Simulation summary

We ran DFT (PBEsol) on LaIn2BiSe4 (P2/m) and found that its energy of formation is -0.82 eV per atom.